* 1L InS (GaSe type) on polar 1L In2S3 (α-In2Se3 type), 1×1 on 1×1 supercell, polar layer strained to match, its dipole pointing toward the GaSe-type InS on its fourfold side: HSE06 on r²SCAN+rVV10 geometries (remark: not checked against measurements) conduction band edge of GaSe-type InS relative to the vacuum below the polar layer -6.007 eV